First-principles data

Si(110) covered with hydrogen except at the reacting site, band of the Si-H stretch of SiH bonded to Ge (one mode per cell) at the reacting site after the step SiH3* → SiH* + H2(g) (at two bonded surface atoms (Ge-SiH3 and Ge-H)), 1.3 nm² surface cell | r2SCAN+rVV10 (remark: the product may have lower forms) | ⟨d⟩ of the stretching bonds: 1.523 angstrom | Cartesian harmonic force constant k coupling the two atoms along their bond: 14.2 eV/Å²
H/Ge(111) at 1 ML coverage (one H atop each surface Ge), band of the Ge-H stretch of GeH bonded to three Ge (9 modes per cell), 1.2 nm² surface cell | rev-vdW-DF2 | ⟨d⟩ of the stretching bonds: 1.560 angstrom
amorphous SiO2 with 4.1 OH per nm², band of the Si-O stretch of O bonded to Hf and Si (mixed with the Si-O stretch of OH bonded to Si; motion of the slab's own bonds; the higher in wavenumber of 2 such; one mode per cell) at the reacting site after the step O-H* + O-Hf(C5H5)(NMe2)2* → (O)2Hf(C5H5)(NMe2)* + HNMe2 (earlier: HfCp(NMe2)3 binds at O-H and loses NMe2 as HNMe2), 1.5 nm² cell | r2SCAN+rVV10 (remark: one small patch, and a learned potential made the glass; the product may have lower forms) | ⟨d⟩ of the stretching bonds: 1.616 angstrom | Cartesian harmonic force constant k coupling the two atoms along their bond: 25.5 eV/Å² | assigned motion's contribution to the vibrational band: 39 %
hydroxylated monoclinic HfO2(-111), with 2.3 terminal OH and 2.3 bridging OH per nm², band of the O-H stretch of hydrogen-bonded OH bonded to two Hf (the 2nd highest in wavenumber of 3 such; one mode per cell) at the reacting site after the step (O)2HfCl2* + H2O → (O)2HfCl(OH)* + HCl (earlier: HfCl4 binds at O-H and loses Cl as HCl, then the grafted group loses Cl as HCl to another O-H), 1.3 nm² cell | rev-vdW-DF2 (remark: the product may have lower forms) | ⟨d⟩ of the stretching bonds: 1.010 angstrom
AlN(10-10) passivated with one NH₂ group on every outermost Al and one H atom on every outermost N, band of the N-H stretch of weakly hydrogen-bonded NH bonded to three Al (6 modes per cell), 0.9 nm² surface cell | rev-vdW-DF2 | ⟨d⟩ of the stretching bonds: 1.040 angstrom
H/4H-SiC(0001) (1 ML, Si on-top sites), band of the symmetric C-H stretch of CH3 bonded to Si (3 modes per cell) at the reacting site after the step Si-H* + SiMe3(NMe2) → Si-SiMe3* + HNMe2, 1.0 nm² surface cell | DFT (PBEsol) (remark: the product may have lower forms) | ⟨d⟩ of the stretching bonds: 1.105 angstrom
clean Ru(0001), band of the symmetric C-H stretch of CH3 bonded to C (one mode per cell) at the reacting site before the step Et* + H* → C2H6 (earlier: C2H6 dissociates at a bond to H), 1.0 nm² surface cell | DFT (PBEsol) | ⟨d⟩ of the stretching bonds: 1.104 angstrom
hydroxyl-terminated α-Al₂O₃(0001) (15.3 μ-OH/nm²), band of the Si-Cl stretch of Cl bonded to Si (mixed with the motion of the slab's own bonds; one mode per cell) at the reacting site after the step O-H* + SiH2Cl2 → O-SiH2Cl* + HCl, 1.4 nm² surface cell | DFT (PBEsol) (remark: the product may have lower forms) | ⟨d⟩ of the stretching bonds: 2.095 angstrom
β-Si3N4(0001) with 6.0 NH2 and 6.0 NH per nm², band of the Si-C stretch of CH2 bonded to C and Si (mixed with the skeletal bend at Si bonded to C, two Cl and N; 2 modes per cell) at the reacting site after the step N-H* + Si(nPr)Cl3 → N-Si(nPr)Cl2* + HCl, 1.5 nm² cell | rev-vdW-DF2 (remark: the product may have lower forms) | ⟨d⟩ of the stretching bonds: 1.865 angstrom